First-principles data

Q: What does HSE06 on r2SCAN geometries give for an O atom (of a hydroxyl; neighbours Ga at 1.92 Å (which has 4 O), Zn at 1.96 Å (4 O), Zn at 2.39 Å (5 O); H at 0.974 Å; 0.97 Å from the defect) at interstitial H (charge +1; as a hydroxyl; nearest metals Zn at 2.3 Å, Ga at 2.4 Å, Zn at 2.8 Å, Zn at 2.9 Å and Zn at 3.1 Å) in low-density amorphous InGaZnO4 (5.53 g/cm³) (remark: such values missed their lab check; a learned potential made the glass; the sign means little, as η is near 1)?
A: The oxygen-17 quadrupolar coupling C_Q is -6.26 MHz and the EFG asymmetry parameter η is 0.92.

Task: estimate the DFT (r2SCAN) result for an O atom (bonded to 3 In and 1 Zn at 1.96 to 2.30 Å) in In-Ga-Zn oxide (amorphous, 2:1:1 metal atomic ratio) (pristine, quenched model 4) (remark: such values missed their lab check; a learned potential made the glass).
Answer: oxygen-17 quadrupolar coupling C_Q -2.25 MHz and EFG asymmetry parameter η 0.30

Q: What does LAK on r2SCAN geometries give for an O atom (bonded to 1 In, 2 Ga and 1 Zn; to 2 Ga and 1 Zn without the defect; 3.84 Å from the defect) at an O vacancy (charge +2; the missing O was bonded to 2 In and 1 Zn; nearest metals In at 2.1 Å, In at 2.4 Å, Zn at 2.7 Å, Ga at 3.1 Å and Zn at 3.4 Å) in In-Ga-Zn oxide (amorphous, 2:1:2 metal atomic ratio) (remark: such values missed their lab check; a learned potential made the glass)?
A: The oxygen-17 quadrupolar coupling C_Q is 2.39 MHz.

Q: What does LAK on r2SCAN geometries give for an O atom (bonded to 3 Ga; 3.04 Å from the defect) at interstitial H (charge +1; as a hydroxyl; nearest metals Ga at 2.3 Å, Ga at 2.6 Å, Ga at 2.7 Å, Ga at 2.8 Å and Ga at 2.9 Å) in amorphous Ga2O3 (remark: such values missed their lab check; a learned potential made the glass; includes a lasting rearrangement of the glass)?
A: The oxygen-17 quadrupolar coupling C_Q is 5.55 MHz.

Task: estimate the LAK on r2SCAN geometries result for an O atom (bonded to 2 In and 1 Zn at 1.94 to 2.16 Å) in amorphous In-Zn oxide (In:Zn = 1:3) (defect-free, quenched sample 2) (remark: such values missed their lab check; a learned potential made the glass).
Answer: oxygen-17 quadrupolar coupling C_Q 4.24 MHz

Task: estimate the DFT (r2SCAN) result for an O atom (bonded to 3 In and 1 Ga; 2.88 Å from the defect) at an O vacancy holding two H (charge 0; as two H on metals; the missing O was bonded to 2 In and 2 Ga; nearest metals Ga at 2.1 Å, In at 2.1 Å, Ga at 2.2 Å, In at 2.5 Å and Ga at 3.3 Å) in a-InGaO (In:Ga = 3:1) (remark: such values missed their lab check; a learned potential made the glass).
Answer: oxygen-17 quadrupolar coupling C_Q 3.51 MHz and EFG asymmetry parameter η 0.63

Q: What does HSE06 on r2SCAN geometries give for an O atom (neighbours Ga at 1.86 Å (which has 4 O), Ga at 1.91 Å (4 O), Zn at 1.98 Å (4 O), Ga at 2.29 Å (6 O); 3.93 Å from the defect) at interstitial H (charge -1; as H on metal; nearest metals In at 1.7 Å, Zn at 1.9 Å, Ga at 2.3 Å, Ga at 2.9 Å and In at 3.3 Å) in In-Ga-Zn oxide (amorphous, 1:3:2 metal atomic ratio) (remark: such values missed their lab check; a learned potential made the glass; usually not the lowest form at this charge)?
A: The oxygen-17 quadrupolar coupling C_Q is 3.51 MHz and the EFG asymmetry parameter η is 0.29.

Task: estimate the LAK on r2SCAN geometries result for an O atom (bonded to 2 In and 1 Ga at 1.89 to 2.16 Å) in amorphous In-Ga oxide (In:Ga = 2:1) (defect-free, quenched sample 2) (remark: such values missed their lab check; a learned potential made the glass).
Answer: oxygen-17 quadrupolar coupling C_Q 4.65 MHz